DFT results

Calculations on YAsO3 [R3m] (on the lattice of InAsO3) with RS-DDH yield a calculated energy band gap of 6.7 eV.
With PET-OMat-S (machine-learned potential), we obtain for ordered Al1.5Ga0.5O3 [Pc, No. 7] (+2% strain along the [010] axis, no transverse cell relaxation) a strain energy of 4.321 meV per atom and a σ (uniaxial, tension positive) of 7.539 GPa.
Calculations on Al4AsSb3 [I-42m] with DFT-PBEsol yield an E_form of -0.2 eV/atom.
With DFT (LDA), we obtain for TlIrFeHf [F-43m, No. 216] an E_form of -0.2 eV/atom.
Calculations on PdIrBa2O6 [Fm-3m, No. 225] with PBEsol+U (remark: not the ground state; doubtful: a missing or small moment may come from starting with too little spin, or none) yield a net magnetization of 0.0 μB/atom.
With LAK, we obtain for GaCoZnSc [F-43m, No. 216] a volume per atom of 15 A^3/atom.
Calculations on Bi6Ag3PtNi2 [R-3, No. 148] (ε_biax = -0.5% in the (0001) plane) with DFT-r2SCAN yield a D(E) averaged from about 0.4 eV below to about 0.4 eV above E_F of 0.367 states/eV per atom, a strain energy of 0.370 meV per atom and a mean in-plane stress (negative in compression) of -0.583 GPa.
With DFT-HSE06, we obtain for KZrF5 [Immm] (-1.5% biaxial strain in the (001) plane) a calculated E_g (direct) of 8.321 eV.